Computed values

Crystal, Symmetry, Case, Method, Result
ZrS2, Pca21, +0.75% uniaxial strain along [100], PET-OMAD-S (machine-learned potential), "energy relative to the unstrained cell 0.441 meV/atom; uniaxial stress, positive in tension 0.983 GPa"
Li2AgSb, Cmcm, +2.4% biaxial strain in the (001) plane, DFT-r2SCAN, "energy relative to the unstrained cell 4.119 meV/atom; mean in-plane stress, positive in tension 1.268 GPa"
GaVC2, P3m1, +3% uniaxial strain along [0001], SevenNet-l3i5 (machine-learned potential), "energy relative to the unstrained cell 2.512 meV/atom; uniaxial stress, positive in tension 2.505 GPa"
ordered Ge0.5Si0.5O2, Cmmm, "+1% biaxial strain in the (100) plane, other dimensions held", PET-OMAD-S (machine-learned potential), "energy relative to the unstrained cell 3.749 meV/atom; mean in-plane stress, positive in tension 6.713 GPa"